Computed values

formula & system & functional & remark & result \\
\hline
β-phase Si$_{3}$N$_{4}$ (0001) surface functionalized with NH$_{2}$ at 6.0 groups/nm² and NH at 6.0 groups/nm² & etch step (*N)2(*NH)Ge(NH2) + HF(g) → (*N)2(*NH)GeF + NH3(g) (HF replacing NH2; Ge in place of the reacting Si atom), 1.50 nm² cell & RPBE//r²SCAN+rVV10 & r2SCAN+rVV10 missed its lab check on barriers; a higher saddle may lie on the way; the saddle covers only a later part of the step & intrinsic activation barrier (referenced to the adsorbed reactants) 1.13 eV; TS energy relative to isolated reactants 0.61 eV \\
pristine InP(110) & reaction PH2C(CH3)3(g) → PHC(CH3)3* + H* (dissociative adsorption; PHC(CH3)3 goes to the In atom and H to the P atom) at two bonded surface atoms (bare In and bare P), 1.47 nm² cell & RPBE//r²SCAN+rVV10 & r2SCAN+rVV10 missed its lab check on barriers & transition-state energy above the adsorbed reactants 1.20 eV; TS energy relative to isolated reactants 0.93 eV; barrier ΔE‡ to the back reaction 0.97 eV \\
α-cristobalite SiO2(101) with 4.9 Si-CH3 per nm² & etch step (*O)3Si(CH3) + HF(g) → (*O)3SiF + CH4(g) (HF replacing CH3), 1.63 nm² cell & r²SCAN+rVV10 & this method missed its lab check on barriers & ΔE‡ relative to the adsorbed state 1.92 eV; transition state energy with respect to the separated reactants 1.45 eV; E$_{TS}$ − E$_{products}$(ads) 3.21 eV \\
TiN(111), with a full layer of O in the places of the next N, and H on one O in three & reaction OH* + BuPO3H2 → O2P(OH)Bu* + H2O (BuPO3H2 = butylphosphonic acid), 0.93 nm² cell & r²SCAN+rVV10 & this method missed its lab check on barriers; from a constrained structure, not a true saddle & ΔE‡ (from the adsorbed state) 2.41 eV; E$_{TS}$ relative to the separated reactants 0.79 eV \\
clean (0001) face of α-phase Al$_{2}$O$_{3}$ & etch step F2(g) → F (on 1 Al) + F (on 1 O) (F2 breaking its F-F bond), 1.37 nm² cell & r²SCAN+rVV10 & not checked against measurements; no saddle was found & ΔE‡ relative to the initial state of the path 0.00 eV \\
pristine Cu(111) & reaction C5H7O2* + H2O → Hacac + OH* at a full inhibitor layer of acetylacetone (enol) (bound by Hacac → C5H7O2* + ½ H2; 2.7 per nm²), 1.48 nm² cell & optB88-vdW//r²SCAN+rVV10 & r2SCAN+rVV10 missed its lab check on layers' densities and losses; from a constrained structure, not a true saddle; includes a rearrangement of the surface & ΔE‡ (from the adsorbed state) 0.67 eV \\
amorphous WO$_{3}$ with 4.1 OH/nm² (model of the native oxide on W) & reaction O-H* + MoOF4 → O-MoOF3* + HF, 1.46 nm² cell & r²SCAN+rVV10 & this method missed its lab check on barriers; an unconfirmed saddle; one patch of a glass that a learned potential made & ΔE‡ (from the adsorbed state) 0.40 eV; E$_{TS}$ relative to the separated reactants -0.65 eV \\
O-precovered Ru(0001) (θ = 0.25 ML, hcp hollows, 2×2 structure) & reaction Ru(EtCp)2 → C14H17Ru* + H* (by C-H scission, on the surface's metal atoms; Ru(EtCp)2 = bis(ethylcyclopentadienyl)ruthenium), 1.01 nm² cell & optB88-vdW//r²SCAN+rVV10 & r2SCAN+rVV10 missed its lab check on barriers; crowded by its periodic images & ΔE‡ (from the adsorbed state) 0.46 eV \\
otherwise adsorbate-free Si(001)-(2×1) & reaction BH2* → BH* + H* (decomposition of an adsorbed fragment; the group's H moves to a surface Si atom that is three or more bonds from its site, and its B atom bonds to a surface Si atom that is two bonds from its site) at neighbouring atoms of two dimers in one row (Si-BH2 and Si-H), 2.36 nm² cell & RPBE//r²SCAN+rVV10 & r2SCAN+rVV10 missed its lab check on barriers; a state with two lone dangling bonds may have a lower, spin-polarized form; the reference surface isn't in its lowest form; the surface rearranged as it relaxed & energy barrier 1.36 eV; ΔE‡_rev 1.98 eV \\
a-HfO$_{2}$ slab with 6.7 surface OH per nm² & reaction Hf(NMe2)4 → HfC8H24N4(H)* (in which the surface's O-H bond parts, with what it took from the surface in brackets; Hf(NMe2)4 = tetrakis(dimethylamido)hafnium) at a full inhibitor layer of 1,3-dimethylimidazol-2-ylidene (bound by IMe + H* → C5H9N2*; 0.8 per nm²), 1.19 nm² cell & HSE06-D3(BJ)//r²SCAN+rVV10 & not checked against measurements; crowded by its periodic images; one patch of a glass that a learned potential made & ΔE‡ (from the adsorbed state) 0.71 eV \\
W(110) with a terrace Cl coverage of 3.5 nm⁻² & etch step *WO + *Cl → WOCl(g) (the W is an adatom, and takes Cl from the terrace), 1.13 nm² cell & RPBE//r²SCAN+rVV10 & not checked against measurements & reaction barrier 0.38 eV; E$_{TS}$ − E$_{products}$(ads) 1.26 eV \\
bare Mo(110) & reaction Mo(NMe2)4 → C8H23MoN4* + H* (by C-H scission; Mo(NMe2)4 = tetrakis(dimethylamido)molybdenum) at a full inhibitor layer of aniline (bound by aniline → C6H6N* + ½ H2; 2.6 per nm²), less one molecule per cell,, 1.54 nm² cell & r²SCAN+rVV10 & not checked against measurements; its electronic state is in doubt & ΔE‡ (from the adsorbed state) 0.61 eV \\